Simulation summary

Task: estimate the r2SCAN ΔSCF on r2SCAN+rVV10 geometries result for a C atom (bonded to H and 2 C) of gaseous N,N'-dimethyl-2,4-pentanediimine (enamine) (Hnacnac) (isolated molecule).
Answer: core-level C 1s binding energy (from the vacuum level, calibrated to one measured line) 288.93 eV, core-level C 1s binding-energy shift (relative to C bonded to 4 H in gaseous CH4) -1.91 eV, initial-state part of the C 1s shift (relative to C bonded to 4 H in gaseous CH4) -0.35 eV and final-state (screening) part of the C 1s shift (relative to C bonded to 4 H in gaseous CH4) -1.56 eV

Task: estimate the RPBE//rev-vdW-DF2 result for the reaction Mo(CH2CHCHCH2)3* + O* → Mo(CH2CHCHCH2)2* + CH2CHCH(CH2)O* on Mo(110) (remark: this method puts whole depositions too far uphill).
Answer: reaction energy (each species adsorbed separately) 0.90 eV

Task: estimate the PBEsol at r2SCAN's lattice result for the Si_As defect in GaAs (charge -1, Td symmetry, local vibrational mode: the only one, 3-fold degenerate).
Answer: harmonic wavenumber (64-site cell, one k-point) 389 cm-1

Task: estimate the DFT-HSE06 result for V_O with added F near the a-HfO2/a-InGaZn4O7 interface (5.4 Å into the amorphous HfO2 from interface 1) (remark: one site in one model; not checked against measurements).
Answer: binding energy (positive if bound) relative to a free F atom (charge +1 before and after) 7.11 eV

Q: What does DFT-PBEsol give for the step edge parallel to [1-10] between (110) terraces of cubic AlRu (Pm-3m) (unreconstructed, one layer high, from the vicinal (2 2 -1) surface with terraces 6.0 Å wide, lowest-energy edge termination in PBEsol at midway chemical potentials, whose least coordinated atom is Al with 7 neighbours, with 0.5 more Al atoms per period than the crystal and its terraces would have, for the Al atom with 13 neighbours within 3.09 Å)?
A: The outward displacement from the bulk site (normal to the vicinal surface) is 0.01 Å and the mean change in its bond lengths from the bulk is -0.4 %.

Task: estimate the HSE06 (relaxed in HSE06) result for the nitrogen-on-oxygen substitutional defect in amorphous indium-gallium-zinc oxide (In:Ga:Zn molar ratio of 3:1:1) (mean over sites) (remark: a learned potential made the glass; not checked against measurements, and a related check on crystals missed; the RPA puts such levels lower in energy).
Answer: transition level below conduction band (+1/-1) 0.54 eV

Task: estimate the r2SCAN + dilute-defect thermodynamics with r2SCAN vibrations result for the V_Pt defect in cubic AlPt (P213) (remark: this method missed its lab check on diffusion in compounds).
Answer: log10 of the equilibrium concentration per lattice site at 400 °C (stoichiometric crystal) -11.0, log10 of the equilibrium concentration per lattice site at 400 °C (0.2 at.% excess Al) -4.3 and log10 of the equilibrium concentration per lattice site at 400 °C (0.2 at.% excess Pt) -15.3

Task: estimate the LC-ωPBE-D3(BJ)/SMD//B3LYP-D4 result for the aqueous reaction of HCl with SiF3–N(SiH3)2 (a molecular model of silicon nitride) to cleave the Si–N linkage (3 further explicit waters, etchant at 1 mol/L, its parts already together, associative path) (remark: this method missed its lab check; the change with temperature is unreliable; ωB97M-V's Si-N barriers are far below those from measured etch rates).
Answer: log10 of the Eyring rate per bond in s⁻¹ (80 °C, 1 mol/L of preassociated etchant) 4.1

Q: What does RPBE give for Al-site S at the [1-10] symmetric tilt Σ3 (111) grain boundary in CsCl-type IrAl (one solute atom per 0.62 nm²) (remark: not checked against measurements; the fracture surfaces are metastable)?
A: The Rice-Wang change in the work of separation per solute atom (negative if embrittling) (solute left where the cleavage finds it) is -2.21 eV.

Task: estimate the B2GP-PLYP-D3(BJ)//ωB97X-D3(BJ) result for the gas-phase dissociative ionization e⁻ + MoCl4(OEt) → MoCl4 + OEt⁺ (rearranged) + 2 e⁻ (remark: not checked against measurements).
Answer: thermochemical threshold energy at 0 K 8.85 eV

Task: estimate the optB88-vdW//rev-vdW-DF2 result for the reaction SiH3CH2CHCH2* → SiH2CH2CHCH2* + H* on Ni-terminated δ-Ni2Si(100) (axes b < a < c) (remark: the same calculation in rev-vdW-DF2 missed its lab check; it probably has a faster way to split).
Answer: activation barrier from the adsorbed reactant 0.03 eV and energy of the transition state relative to the gas-phase reactant -2.58 eV

Task: estimate the B3LYP-D4/C-PCM result for the second transition state in the aqueous cleavage of the Si-O bond of Si(OH)F2-OSiH3 (a cluster model of SiO2) by acid hydrolysis with H3O⁺ (3 further explicit waters, etchant at 1 mol/L, associative path; at this point: H transfer).
Answer: Si-O distance (bond to the leaving group) 1.796 Å and magnitude of the imaginary frequency 492 cm-1